Calculated properties

TASK predicts that an As vacancy near the interface of pseudomorphic Al0.25Ga0.75As on GaAs(001) (7.8 Å into the Al0.25Ga0.75As from interface 2, at a site bonded to 1 Al + 3 Ga) (remark: one site in one model; shallow levels aren't counted) has an energetically favoured charge state with E_F at the top of the GaAs valence band of 1 e and a favored charge state under n-type-limit conditions, E_F = E_C of GaAs of -3 e.